DFT results

1T-TaS₂, ε_[112̄0] = +2.4%, uniaxial / optB88-vdW / density of states within about 0.2 eV of the Fermi level: 0.567 states/eV per atom / mean Fermi velocity: 4.813 10⁵ m/s / energy relative to the unstrained cell: 5.422 meV/atom / uniaxial stress, positive in tension: 3.479 GPa
Mg2HfZrAu4 [P4/mmm], on the lattice of Mg2HfZrRh4 / DFT-PBEsol / density of states within about 0.2 eV of the Fermi level: 0.420 states/eV per atom
Sc₂InC [R3m] / r2SCAN+rVV10 / density of states within about 0.2 eV of the Fermi level: 0.411 states/eV per atom / mean Fermi velocity: 3.855 10⁵ m/s
Ca2PdNiZn [Imm2], at 20 GPa / DFT-r2SCAN / density of states within about 0.2 eV of the Fermi level: 0.422 states/eV per atom
ScAuZnAl [F4̄3m] / DFT-PBEsol / density of states within about 0.2 eV of the Fermi level: 0.296 states/eV per atom / mean Fermi velocity: 8.037 10⁵ m/s / shear modulus (Hill average): 35.28 GPa / Young's modulus (Hill average): 95.86 GPa / elastic constant C11: 134.8 GPa / elastic constant C12: 102.2 GPa
CrNi₄ [I4/m] / TM / density of states within about 0.2 eV of the Fermi level: 1.260 states/eV per atom
Mg4YSc3Ir2 [Amm2] / MS-B86bl / density of states within about 0.2 eV of the Fermi level: 0.566 states/eV per atom
LaNi₂P₂ [I4/mmm], biaxially strained by -1% in the (001) plane / r2SCAN+SOC / density of states within about 0.2 eV of the Fermi level: 0.561 states/eV per atom / energy relative to the unstrained cell: -3.008 meV/atom / mean in-plane stress, positive in tension: 1.530 GPa
Sn2TiSe6 [R-3] / DFT (LDA) / density of states within about 0.2 eV of the Fermi level: 0.438 states/eV per atom
Ru₂NiAl₃ [P3̄m1], P = 7.5 GPa / WC / density of states within about 0.2 eV of the Fermi level: 0.227 states/eV per atom
Ni₃Sn₄ [C2/m], P = 20 GPa / DFT-HSE06 / density of states within about 0.2 eV of the Fermi level: 0.245 states/eV per atom
Ga₃NAs₂ [P3m1], +2.4% equibiaxial strain in (101̄0), other strain components zero / DFT-PBEsol / density of states within about 0.2 eV of the Fermi level: 0.106 states/eV per atom / energy relative to the unstrained cell: 12.58 meV/atom / mean in-plane stress, positive in tension: 4.255 GPa
CuNiSb [F-43m] / MS1 / density of states within about 0.2 eV of the Fermi level: 0.467 states/eV per atom / mean Fermi velocity: 8.529 10⁵ m/s
TiPS [P4/nmm], at the lattice parameters of ZrPS / DFT-r2SCAN / density of states within about 0.2 eV of the Fermi level: 0.431 states/eV per atom / Drude plasma energy (mean over directions): 3.762 eV / Drude plasma energy (in the basal plane): 4.569 eV / Drude plasma energy (along c): 0.839 eV / resistivity times mean free path, ρλ (mean over directions): 17.44 10⁻¹⁶ Ω m² / resistivity times mean free path, ρλ (in the basal plane): 11.87 10⁻¹⁶ Ω m²
NbRuSi [P6̄m2], biaxially strained by +2% in the (101̄0) plane / LDA (VWN) / density of states within about 0.2 eV of the Fermi level: 0.561 states/eV per atom / mean Fermi velocity: 5.020 10⁵ m/s
Sc₃AsS₂ [Immm] / DFT-PBEsol / density of states within about 0.2 eV of the Fermi level: 0.432 states/eV per atom / shear modulus (Hill average): 61.71 GPa / Young's modulus (Hill average): 154.2 GPa / Poisson's ratio (Hill average): 0.249 / longitudinal speed of sound in a polycrystal: 6.622 km/s / transverse speed of sound in a polycrystal: 3.826 km/s
PdNiIn [P4/nmm], at the lattice parameters of PdNiGe / DFT-HSE06 / density of states within about 0.2 eV of the Fermi level: 0.404 states/eV per atom
MgRhPtAl [F-43m] / r2SCAN+SOC / density of states within about 0.2 eV of the Fermi level: 0.433 states/eV per atom / mean Fermi velocity: 4.666 10⁵ m/s
half-Heusler MgAuSn / MS2 / density of states within about 0.2 eV of the Fermi level: 0.340 states/eV per atom / mean Fermi velocity: 10.23 10⁵ m/s
Ti₃Pd₅ [P4/mmm], +1.6% equibiaxial strain in (110), other strain components zero / DFT-r2SCAN / density of states within about 0.2 eV of the Fermi level: 0.656 states/eV per atom / energy relative to the unstrained cell: 9.543 meV/atom / mean in-plane stress, positive in tension: 5.909 GPa
Tl₄SbBi₃ [P4̄3m], at the lattice parameters of In₄SbBi₃ / TASK / density of states within about 0.2 eV of the Fermi level: 0.113 states/eV per atom
RuPd [P3̄m1] / DFT-HSE06 / density of states within about 0.2 eV of the Fermi level: 0.792 states/eV per atom / mean Fermi velocity: 5.042 10⁵ m/s
Ag₅Sn [P6̄2m], biaxially strained by -1% in the (0001) plane / DFT-HSE06 / density of states within about 0.2 eV of the Fermi level: 0.273 states/eV per atom / energy relative to the unstrained cell: 1.807 meV/atom / mean in-plane stress, positive in tension: -1.728 GPa
ordered LaAl₀.₂₅Ga₀.₇₅ [Cm], biaxially strained by -1% in the (001) plane / DFT-HSE06 / density of states within about 0.2 eV of the Fermi level: 0.625 states/eV per atom / energy relative to the unstrained cell: 1.892 meV/atom / mean in-plane stress, positive in tension: -0.913 GPa